PBEsol gives Y3AlN4 (yttrium aluminum nitride) (P3m1, No. 156) (in the unit cell of In3AlN4) a mean distance to the closest neighbouring atom of 2.033 Å and a mean bond length between the Y site and its 4 nearest neighbours of 2.146 Å. r²SCAN gives ordered Zr0.5Hf0.5O2 (I-4m2, No. 119) (+3% biaxial strain in (001), no Poisson relaxation) (remark: doubtful) a hole conductivity effective mass (directional harmonic mean) of 1.984 m0.